Calculated properties

Q: What does DFT (r2SCAN) give for an In atom (with a share of the trapped electrons; neighbours O at 2.13, 2.22 and 2.32 Å; nearest metal In at 2.77 Å; 4.4 Å from the defect) at interstitial H (charge -1; as a hydroxyl; nearest metals In at 2.5 Å, In at 2.7 Å, Ga at 2.8 Å, In at 2.8 Å and In at 2.9 Å) in amorphous 2:2:1 indium-gallium-zinc oxide (remark: such values missed their lab check, which had only other elements; a learned potential made the glass; metals trap two of the electrons, and in HSE06 such forms are almost never as stable as charge +1)?
A: The quadrupole coupling C_Q of ¹¹⁵In is -326 MHz and the field-gradient asymmetry η is 0.45.

Q: What does r2SCAN+rVV10 give for an isolated W adatom at a close-packed step edge of Mo(110) (remark: the slab's magnetism may be an artefact)?
A: The distance to the nearest Mo atom (at the step's foot) is 2.39 Å, the Bader charge (at the step's foot) is -0.25 e and the magnitude of its Hirshfeld spin moment (at the step's foot) is 0.00 μB.

Task: estimate the DFT (r2SCAN) result for a Ga atom (bonded to 4 O; to 5 O without the defect; 2.23 Å from the defect) at an O vacancy (charge +2; the missing O was bonded to 2 In and 2 Ga; nearest metals Ga at 2.2 Å, In at 2.6 Å, In at 2.7 Å, Ga at 2.7 Å and Ga at 3.4 Å) in In-Ga-O in the amorphous phase (In:Ga at. ratio 2:1) (remark: such values missed their lab check; a learned potential made the glass).
Answer: quadrupole coupling C_Q of ⁷¹Ga 17.6 MHz and field-gradient asymmetry η 0.25

Task: estimate the transition-state theory on HSE06-D3(BJ)//r2SCAN+rVV10 result for the etch step (*CH2)2(*O)SiF + HF(g) + H2O(g) → (*CH2)(*O)SiF2 + *CH3 + H2O(g) (HF breaking the Si-C back bond, with H2O as the proton's relay; CH2 in place of two of the site's O neighbours) on hydroxylated α-cristobalite SiO2(101) with 4.9 single silanols per nm² (surface unit cell of 1.63 nm²) (remark: r2SCAN+rVV10 missed its lab check on barriers).
Answer: log10 of the rate constant of crossing the barrier in s⁻¹ (from the adsorbed state, 25 °C) -25.5, log10 of the rate constant of crossing the barrier in s⁻¹ (from the adsorbed state, 250 °C) -9.5 and log10 of the rate constant of crossing the barrier in s⁻¹ (from the adsorbed state, 600 °C) -0.9

Q: What does HSE06 on r2SCAN geometries give for an Cu atom dissolved interstitially in amorphous SiO2 (q = 0, average of the lowest-energy sites of the cells) (remark: not checked against measurements; a learned potential made the glass)?
A: The solution energy (against a free Cu atom) is 0.22 eV.

Q: What does PBE0-D3(BJ)//ωB97X-D3(BJ) give for the gas-phase ion-pair formation e⁻ + ZnCl(NEt2) → ZnCl⁻ + NEt2⁺ (rearranged) + e⁻ (remark: not checked against measurements)?
A: The thermochemical threshold energy at 0 K is 5.92 eV.

Q: What does PBEsol on rescaled r2SCAN geometries give for the Ti_Al–S_Al pair (with S off-center) in Al (Fm-3m, cubic) (108-site supercell, pair separation 2.47 Å, lattice-site separation 2.82 Å, 2 common host neighbors, S coordinated by 3 Al) (remark: the same calculation in r2SCAN missed its lab check on indium's pairs in Cu and Ag; takes r2SCAN's k-mesh correction, which is too large for this functional; may include binding to the vacancy beside S; the interaction reaches far, so further shells and periodic images may matter)?
A: The binding energy (positive if they attract) is 0.226 eV.

Task: estimate the r2SCAN-D4//ωB97X-D3(BJ) result for the vapor-phase elimination of atomic O from AsO2H to give As(O)H (remark: not checked against measurements).
Answer: bond dissociation energy at 0 K 3.77 eV